Simulation summary

1. Ti5In4Ga (P4/mmm), (110) surface, 8.3 Å film: PET-OMat-S (machine-learned potential) surface formation energy 1.16 J m-2
2. RbTl2F7 (Cmmm), (100) surface, 13.8 Å film: DFT-PBEsol surface formation energy 0.27 J m-2
3. cesium zinc silicide Cs2ZnSi (Cmcm), (010)-oriented surface, 15.5-Å-thick slab: DFT-PBEsol surface formation energy 0.37 J m-2
4. Ti4WRu3 (P4/mmm), (110) surface, 4.3 Å film: PET-MAD-S 1.6 (machine-learned potential) surface formation energy 2.61 J m-2
5. Mg5Se4Te(100) surface (I-4m2), 8.6-Å-thick slab: DFT-PBEsol surface formation energy 0.46 J m-2
6. W5Ag3 (Immm), (100) surface, 5.0 Å film: DFT-r2SCAN (remark: doubtful: the cell's symmetry or starting geometry may have kept it from a lower structure) surface formation energy 2.38 J m-2
7. lithium azide (LiN3) (C2/m), (010)-oriented surface, 8.2-Å-thick slab: optB86b-vdW (remark: doubtful: it includes the strain energy of another functional's geometry) surface formation energy 0.35 J m-2
8. iridium silicide Ir2Si (Pnma), (001)-oriented surface, 7.6-Å-thick slab: N12 surface formation energy 2.36 J m-2